formula & system & method & remark & reaction energy (from the separated reactants to the separated products) [eV] \\
\hline
bare (0001) face of ruthenium & reaction [C4H9S]* + Ru(EtCp)(dmpd) → dmpd* + [C4H9S]Ru(EtCp) (Ru(EtCp)(dmpd) = (2,4-dimethylpentadienyl)(ethylcyclopentadienyl)ruthenium) at a full inhibitor layer of butanethiol (bound by BuSH → C4H9S* + ½ H2; 5.7 per nm²), less one molecule per cell,, simulation cell cross-section 1.57 nm² & r²SCAN+rVV10 & not checked against measurements; the separated products may be too high & 3.44 \\